DFT results

At the DFT (r2SCAN) level, a (011) slab of vanadium tungsten nickel boride (VWNi2B2) [Pmn21] (spin polarisation off) shows an E_surf of 3.5 J m⁻².